| Crystal | Case | Method | Remark | Result |
|---|---|---|---|---|
| Ti in place of one Rh atom 4.3 Å below the Rh(111) surface | - | rev-vdW-DF2 | - | Ti height above the topmost atoms of the clean surface -4.33 Å; displacement Δr of Ti from its nominal lattice site 0.01 Å; closest titanium–rhodium contact distance 2.66 Å; partial charge on Ti from Bader analysis 1.40 e; largest atomic displacement in the host lattice 0.04 Å |
| substitutional Ti impurity at a lattice site 3.8 Å beneath the (100) surface of Ir | - | rev-vdW-DF2 | the real surface reconstructs, unlike this one | Ti height above the topmost atoms of the clean surface -3.79 Å; displacement Δr of Ti from its nominal lattice site 0.02 Å; closest titanium–iridium contact distance 2.70 Å; partial charge on Ti from Bader analysis 1.43 e; largest atomic displacement in the host lattice 0.03 Å |
| Ti substituting for one Ni atom at a depth of 2.1 Å in Al/Ni-terminated NiAl(110) | - | rev-vdW-DF2 | - | Ti height above the topmost atoms of the clean surface -1.81 Å; displacement Δr of Ti from its nominal lattice site 0.34 Å; closest titanium–nickel contact distance 2.50 Å; closest titanium–aluminum contact distance 2.63 Å; partial charge on Ti from Bader analysis 0.90 e; largest atomic displacement in the host lattice 0.40 Å |
| substitutional Ti at the Ni site 0.1 Å below the Ni/Si-terminated NiSi(010) surface | axes b < a < c, Ti relaxes off the site | rev-vdW-DF2 | - | Ti height above the topmost atoms of the clean surface 0.42 Å; displacement Δr of Ti from its nominal lattice site 0.88 Å; closest titanium–silicon contact distance 2.48 Å; closest titanium–nickel contact distance 2.62 Å; partial charge on Ti from Bader analysis 1.16 e; largest atomic displacement in the host lattice 0.23 Å |
| Ti in place of one Si atom 0.4 Å below the Si-terminated NbSi2(10-12) surface | - | rev-vdW-DF2 | - | Ti height above the topmost atoms of the clean surface -0.16 Å; displacement Δr of Ti from its nominal lattice site 0.27 Å; closest titanium–silicon contact distance 2.62 Å; closest titanium–niobium contact distance 2.69 Å; partial charge on Ti from Bader analysis 0.82 e; largest atomic displacement in the host lattice 0.37 Å |
| Ti substituting for one Si atom in the top layer of the Co/Si-terminated CoSi(100) surface | - | rev-vdW-DF2 | - | Ti height above the topmost atoms of the clean surface 0.20 Å; displacement Δr of Ti from its nominal lattice site 0.23 Å; closest titanium–cobalt contact distance 2.42 Å; closest titanium–silicon contact distance 2.68 Å; partial charge on Ti from Bader analysis 1.15 e; largest atomic displacement in the host lattice 0.07 Å |
| Ti in place of one Pt atom 4.6 Å below the Pt(111) surface | - | rev-vdW-DF2 | - | Ti height above the topmost atoms of the clean surface -4.56 Å; displacement Δr of Ti from its nominal lattice site 0.02 Å; closest titanium–platinum contact distance 2.71 Å; partial charge on Ti from Bader analysis 1.55 e; largest atomic displacement in the host lattice 0.07 Å |
| substitutional Ti impurity at a lattice site 3.6 Å beneath the (100) surface of Cu | - | rev-vdW-DF2 | - | Ti height above the topmost atoms of the clean surface -3.53 Å; displacement Δr of Ti from its nominal lattice site 0.02 Å; closest titanium–copper contact distance 2.57 Å; partial charge on Ti from Bader analysis 1.23 e; largest atomic displacement in the host lattice 0.11 Å |